Sr2RuAlO6 [Fm-3m], neutral Al vacancy, 40-atom cell | hybrid DFT (HSE06) (remark: not the ground state; doubtful) | calculated widest gap near the Fermi level 0.874 eV | calculated gap between filled and empty levels 0.874 eV | net spin moment of the cell 3 μB | largest spin moment on one atom 2.042 μB
orthorhombic MgGeN₂ [Pna2₁], Be_Ge, 1 of 8 replaced | MS2 (remark: doubtful: it includes the strain energy of another functional's geometry) | substitution energy 2.56 eV
Ra2PdO3 [Immm], neutral O vacancy (next to 2 Pd), 30-atom cell, from the pure elements | hybrid DFT (HSE06) (remark: doubtful: it includes the strain energy of another functional's geometry) | defect formation energy 3.26 eV
Rh₂Pt₃ [I4/mmm], (110) facet, 7.7 Å thick film | BEEF-vdW | calculated band gap 0.00 eV
Sn₂TeSe₆, neutral Se_Sn in a sheet, 27-site supercell | r2SCAN+D3(BJ) | ionization potential 5.77 eV
ordered Mg₀.₁₂₅Zn₀.₈₇₅O [I-42m], neutral Liᵢ, 32-atom host supercell, chemical potentials taken from the elemental phases | hybrid DFT (HSE06) (remark: doubtful: it includes the strain energy of another functional's geometry) | defect formation energy 0.22 eV
Cr3Si-type V₃Ge, Re_Ge, 1 of 8 replaced | rev-vdW-DF2 (remark: doubtful: it includes the strain energy of another functional's geometry) | substitution energy 0.01 eV
Mg₃Sn₅O₈ [Cmm2], 2D sheet, layer number N = 1 | r2SCAN+D3(BJ) | hole mass (harmonic mean over directions) 2.800 m_e
In₅AlP₆ [R3] | DFT (r2SCAN) | hole mass (harmonic mean over directions) 0.265 m_e
KRh₂P₂ [I4/mmm], (100) facet, 7.8 Å thick film | DFT (PBEsol) | calculated band gap 0.00 eV
MnRuCoSn [F-43m], (110) facet, 6.4 Å thick film | DFT (PBEsol) | net moment 0.99 μB per atom
Mg₃HfZr₁₂ [P4/mmm], neutral v_Zr (site 2 of 5), 32-site supercell | DFT (PBEsol) | density of states within about 0.4 eV of the Fermi level 1.092 states/eV per atom
Cr2B [I4/mcm], Ga substituting for B, 1 in 8 | r2SCAN-L (remark: doubtful: it includes the strain energy of another functional's geometry) | substitution energy 3.27 eV
In3Al2As2Sb3 [R3m], Sn substituting for Sb (site 1 of 3), 16.7% Sn | DFT (PBEsol) (remark: doubtful) | net spin moment of the cell 0.273 μB | largest spin moment on one atom 0.084 μB
Ta2WMoP4 [P-6m2], (11-20) surface, 4.9 Å film | r2SCAN+rVV10 | density of states within about 0.2 eV of the Fermi level 0.533 states/eV per atom
Ba2ZrTiN4 [P4mm], O substituting for N (next to 1 Zr), 1 in 16 | hybrid DFT (HSE06) | calculated gap between filled and empty levels 0.000 eV